{"compound": "intermetallic CaPd4Zn2In", "space_group": "#166", "method": "r2SCAN meta-GGA", "first-neighbor distance r(Pd–In) [angstrom]": 2.65, "first-neighbor distance r(Pd–Zn) [angstrom]": 2.72, "first-neighbor distance r(Ca–Pd) [angstrom]": 2.82}
{"compound": "C12H14N2O3S3", "space_group": "#2", "method": "r2SCAN+rVV10", "effective mass mn* for electrons 13° away from [11−1] [m_e]": 2.3, "me* (7° from [100]) [m_e]": 5.9, "effective mass mn* for electrons 11° away from [1−1−1] [m_e]": 23}